Computed values

bare α-quartz SiO2(0001), closed by siloxane bridges, recoil ejection of O from the surface, 10.5 eV primary knock-on atom O in the topmost position, 2 O–Si bonds to the slab, directed along the normal toward vacuum, 1.44 nm² cell, 0 K, one simulation by r²SCAN molecular dynamics => magnetic moment within the O's atomic spheres (at 4.93 fs) 0.00 μB, magnetic moment within the O's atomic spheres (at 10.93 fs) 0.00 μB, magnetic moment within the O's atomic spheres (at 20.11 fs) 1.22 μB, magnetic moment within the O's atomic spheres (at 33.93 fs) 1.38 μB, magnetic moment within the O's atomic spheres (at 54.65 fs) 1.51 μB